Li15Sn4 (space group I-43d, No. 220) by r2SCAN → cell volume per atom 18.8 Å³/atom
Ag2Al3Pr(30-31) (space group P6/mmm, No. 191) by r2SCAN → specific surface energy 1.22 J/m^2
alpha-ThSi2-type lanthanum disilicide, without spin polarization by r2SCAN → E_form -0.70 eV/atom [lab value: LaSi2 (I41/amd): formation enthalpy = -183 kJ/mol (298 K)]
Li3GdAs2 (space group P-3m1) by r2SCAN → E_form -1.14 eV/atom